Simulation summary

We ran DFT-HSE06 on the (010) surface of BeHg4Te5 (Cm, monoclinic) (thickness t = 8.9 Å) and found that its ionization potential (IP) is 5.41 eV.
When the (001) surface of BaHfSe3 (Cmcm) (10.4 Å film) is calculated with DFT-r2SCAN, the ionization potential (IP) is 4.90 eV.
We ran r2SCAN+D3(BJ) on the (010) surface of MgY2HfO6 (P21/c, monoclinic) (thickness t = 8.5 Å) and found that its ionization potential (IP) is 6.03 eV.
We ran DFT-HSE06 on the (010) surface of Ag2NiGaF8 (Cmmm, orthorhombic) (thickness t = 7.4 Å) and found that its ionization potential (IP) is 8.12 eV.
We ran DFT-r2SCAN on the (010) surface of TiRuO3 (P21/m, monoclinic) (thickness t = 11.0 Å) and found that its ionization potential (IP) is 4.27 eV.
We ran r2SCAN+SOC on the (001) surface of TlCO2H (Pnna) (5.8 Å film) and found that its ionization potential (IP) is 6.65 eV.
When the (010) surface of Sn5Se4 (P21/c, monoclinic) (thickness t = 11.4 Å) is calculated with DFT (LDA), the ionization potential (IP) is 4.36 eV.
When the (001) surface of Cs2S (Pnma, orthorhombic) (thickness t = 15.4 Å) is calculated with HSE03, the ionization potential (IP) is 2.96 eV.
We ran DFT-r2SCAN on a 2D form of WMoS2Se2 (remark: doubtful) and found that its ionization potential (IP) is 5.38 eV.
When the (010) surface of PbSn2Te3 (Immm) (9.5 Å film) is calculated with DFT-PBEsol, the ionization potential (IP) is 4.25 eV.
We ran mTASK on the (11-20) surface of Mg2STe (R3m) (6.4 Å film) and found that its ionization potential (IP) is 5.85 eV.
When the (100) surface of ZnSb2 (P21/c, monoclinic) (thickness t = 9.8 Å) is calculated with DFT-HSE06, the ionization potential (IP) is 4.70 eV.